First-principles data

## Si<sub>2</sub>N<sub>2</sub>O (disilicon dinitride oxide), struck O lattice atom, sinoite-type, c < b < a setting, 2-coordinated by Si, 200-atom cell, T = 0 K, PKA direction ~3° from [100], 18° from the closest bond direction, passing 0.5 Å from the Si atom 1.6 Å ahead
r2SCAN molecular dynamics results
remark: not checked against measurements
excess energy of the relaxed damaged cell over the undamaged cell following a recoil of 35.7 eV: 8.59 eV

## HfO<sub>2</sub> (hafnia), struck O lattice atom, baddeleyite-type monoclinic phase, a < b < c, β = 99°, 3 Hf neighbours, 192 atoms at 0 K, PKA launched ≈3° from [-100], at 59° to the closest bond vector, impact parameter 1.0 Å to the Hf atom 3.4 Å along the path, one run with a 42.8 eV PKA
PBEsol on r2SCAN geometries results
remark: not checked against measurements
E<sub>stored</sub> (relaxed defect configuration): 4.70 eV